Calculated properties

Formula & Case & Functional & Spin magnetic moment in the +2 charge state [Bohr magnetons] & Spin magnetic moment in the 0 charge state [Bohr magnetons] & Spin magnetic moment in the -1 charge state [Bohr magnetons] & Spin magnetic moment in the -2 charge state [Bohr magnetons] \\
\hline
monoclinic hafnium(IV) oxide & complex of a Sn substitutional on Hf and an O vacancy (SnHf–VO) & HSE & 0 & 0 & 1 & 0 \\